First-principles data

The reaction SiH2Cl2(g) → SiH2Cl* + Cl* (dissociative adsorption) at the two atoms of one dimer (bare Si and bare Si) on otherwise H-terminated Si(001)-(2×1) (surface cell area 2.36 nm²) was studied in RPBE//r2SCAN+rVV10 (remark: not checked against measurements), where its adsorption energy before reaction (negative if bound) equals 0.12 eV and its reaction energy (from the separated reactants to the product) equals -1.67 eV.
Within RPBE//r2SCAN+rVV10, the reaction N-AlEt2* + N2H4 → N-AlEt(NHNH2)* + C2H6 (co-reactant's ligand exchange; following N-H* + AlEt3 → N-AlEt2* + C2H6; the grafted Al is bonded to one N and one NH2 of the surface) on AlN(10-10) surface with every top-layer Al capped by one NH₂ and every top-layer N capped by one H (surface cell area 0.93 nm²) (remark: not checked against measurements) is found to have an adsorption energy before reaction (negative if bound) of 0.01 eV, a reaction energy (from the separated reactants to the separated products) of -1.35 eV, a reaction energy (from the separated reactants to the separated products, at the best site found) of -1.24 eV, a reaction energy (from the separated reactants to the adsorbed products, before desorption) of -1.25 eV and a desorption energy of the gaseous product of -0.10 eV.
The reaction SiH4(g) + H* → SiH3* + H2(g) (exchange with a surface group; the molecule's Si atom gives one of its own H atoms to the leaving group, and takes the surface's) at a surface C atom at a step's edge on H-covered 4H-SiC(0001) with bilayer steps (2.62 nm² cell) was studied in rev-vdW-DF2//r2SCAN+rVV10 (remark: not checked against measurements), where its adsorption energy before reaction (negative if bound) equals -0.21 eV, its reaction energy (from the separated reactants to the separated products) equals 0.35 eV, its reaction energy (from the separated reactants to the adsorbed products, before desorption) equals 0.32 eV and its desorption energy of the gaseous product equals 0.03 eV.
Within RPBE//r2SCAN+rVV10, the etch step (*N)SiF3 + MeOH(g) → *NH + SiF3(OCH3)(g) (MeOH breaking the last Si-N back bond; once the site has reacted with 2 HF; the site also has a dative bond) on β-Si₃N₄(0001) with NH₂ and NH coverages of 6.0 and 6.0 nm⁻² (1.50 nm² supercell) (remark: not checked against measurements; the reference surface relaxed to a lower form) is found to have an adsorption energy before reaction (negative if bound) of -0.12 eV, a reaction energy (from the separated reactants to the separated products) of -0.69 eV, a reaction energy (from the separated reactants to the adsorbed products, before desorption) of -0.60 eV and a desorption energy of the gaseous product of -0.09 eV.
The etch step (*O)3Si(CF3) + H2O(g) → (*O)3Si(OH) + CHF3(g) (H2O replacing CF3) on α-cristobalite SiO2(101) with 4.9 single silanols per nm² (1.63 nm² cell) was studied in HSE06-D3(BJ)//r2SCAN+rVV10 (remark: not checked against measurements), where its adsorption energy before reaction (negative if bound) equals -0.54 eV, its reaction energy (from the separated reactants to the separated products) equals -1.50 eV, its reaction energy (from the separated reactants to the adsorbed products, before desorption) equals -1.75 eV and its desorption energy of the gaseous product equals 0.25 eV.
Within ωB97M-V//r2SCAN+rVV10, the ligand transfer O* + COF2 → O-COF* + F*, which hands F to a top Zn atom (originally bonded to 3 O) on clean (10-10)-oriented slab of wurtzite ZnO (surface unit cell of 1.34 nm²) (remark: not checked against measurements) is found to have an adsorption energy before reaction (negative if bound) of -1.53 eV and a reaction energy (from the separated reactants to the product) of -2.46 eV.
The reaction O-H* + AlEt3 → O-AlEt2* + C2H6 (first ligand exchange) on OH-covered a-HfO₂ with 6.7 OH nm⁻² (surface cell area 1.19 nm²) was studied in r2SCAN+rVV10 (remark: not checked against measurements; one patch of a glass that a learned potential made), where its adsorption energy before reaction (negative if bound) equals -2.01 eV, its reaction energy (from the separated reactants to the separated products) equals -3.32 eV, its reaction energy (from the separated reactants to the separated products, at the best site found) equals -3.54 eV, its reaction energy (from the separated reactants to the adsorbed products, before desorption) equals -3.63 eV and its desorption energy of the gaseous product equals 0.32 eV.
The etch step (*Ge)2(*GeH)GeH + N2O(g) → (*Ge)(*GeH)GeH-O-*Ge + N2(g) (N2O inserting O into the Ge-Ge back bond) on Ge(100)-(2×1) slab fully H-capped at the dimers, one H per dimer atom (surface unit cell of 1.28 nm²) was studied in rev-vdW-DF2//r2SCAN+rVV10 (remark: not checked against measurements), where its adsorption energy before reaction (negative if bound) equals -0.15 eV.
The reaction PH3(g) → PH2* + H* (dissociative adsorption; PH2 goes to the Ga atom and H to the As atom) at a threefold atom at the trench's edge and the dimer atom that it bears (bare Ga and bare As) on clean GaAs(001)-β2(2×4) (2.55 nm² cell) was studied in RPBE//r2SCAN+rVV10 (remark: not checked against measurements), where its adsorption energy before reaction (negative if bound) equals -0.19 eV and its reaction energy (from the separated reactants to the product) equals -0.13 eV.
Within rev-vdW-DF2//r2SCAN+rVV10, the ligand transfer O* + NbCl5 → O-NbCl4* + Cl*, which hands Cl to a top In atom (originally bonded to 5 O) on clean bixbyite In₂O₃(111) (surface unit cell of 1.78 nm²) (remark: not checked against measurements) is found to have an adsorption energy before reaction (negative if bound) of -2.36 eV.
The reaction InCH3(g) + NH2* → NH(InH(CH3))* (insertion in a surface bond) at a surface Ga atom on (0001) surface of GaN, hydrogen-terminated away from the reaction site (H adatoms at 0.75 per surface atom, one of them on an adjacent Ga, 1.05 nm² cell) was studied in rev-vdW-DF2//r2SCAN+rVV10 (remark: not checked against measurements; the surface rearranged as it relaxed), where its adsorption energy before reaction (negative if bound) equals -2.33 eV and its reaction energy (from the separated reactants to the product) equals -1.10 eV.
Within rev-vdW-DF2//r2SCAN+rVV10, the etch step (*Ge)2(*SiCl)GeCl + Cl2(g) → (*Ge)2GeCl2 + *SiCl2 (Cl2 breaking the Ge-Si dimer bond) on Si0.5Ge0.5(100)-(2×1), with one Cl on each dimer atom (at the Ge that starts bonded to Cl at 2.16, Ge at 2.44, Ge at 2.45 and Si at 2.47 Å, whose 2.47 Å bond breaks, 1.22 nm² cell) (remark: not checked against measurements; one random arrangement of the alloy) is found to have an adsorption energy before reaction (negative if bound) of -0.21 eV, a reaction energy (from the separated reactants to the product) of -1.67 eV and a reaction energy (from the separated reactants to the product, at the best site found) of -1.77 eV.
The etch step SF6(g) → 2 F (each on 1 Al) + SF4 (on 1 Ni), where the SF4 is held only through its F, with no bond from its S to the surface (SF6 breaking its S-F bond) on bare NiAl(110) surface (surface unit cell of 0.92 nm²) was studied in r2SCAN+rVV10 (remark: not checked against measurements), where its adsorption energy before reaction (negative if bound) equals -0.21 eV and its reaction energy (from the separated reactants to the product) equals -3.40 eV.
The reaction NH3(g) + CH3* → NH2* + CH4(g) (exchange with a surface group; the molecule's H atom bonds to the surface group's C atom, and the rest of the molecule stays on the surface) at a surface Ga atom on (0001) surface of Al₀.₂₅Ga₀.₇₅N, hydrogen-terminated away from the reaction site (H adatoms at 0.75 per surface atom, one of them on an adjacent Ga, 1.04 nm² cell) was studied in RPBE//r2SCAN+rVV10 (remark: not checked against measurements; one random arrangement of the alloy), where its adsorption energy before reaction (negative if bound) equals -1.25 eV, its reaction energy (from the separated reactants to the separated products) equals -0.64 eV and its reaction energy (from the separated reactants to the adsorbed products, before desorption) equals -0.02 eV.
The ligand transfer F* + SiCl4 → Cl* + SiFCl3, which hands Cl to the added Zr atom (originally bonded to 6 F) on β-ZrF4(100) with one added ZrF4 unit (1.54 nm² cell) was studied in RPBE//r2SCAN+rVV10 (remark: not checked against measurements), where its adsorption energy before reaction (negative if bound) equals 0.32 eV, its reaction energy (from the separated reactants to the separated products) equals -0.10 eV, its reaction energy (from the separated reactants to the adsorbed products, before desorption) equals 0.23 eV and its desorption energy of the gaseous product equals -0.33 eV.